First-principles data

A surface Si atom (bonded to 3 Si, and to O of the adsorbate; 0.5 Å below the adsorbate-free surface's top heavy atom) beside intact adsorbed H2O2 on adsorbate-free Si(100) with buckled Si-Si dimers in a p(2×2) arrangement (0.85 nm⁻² coverage) was studied in r2SCAN on r2SCAN+rVV10 geometries (remark: at best metastable, as a reacted form is lower), where its net Bader charge of the silicon atom in the ground state equals 0.04 e and its Bader charge on core-ionised Si, counting the hole's positive charge equals -0.60 e.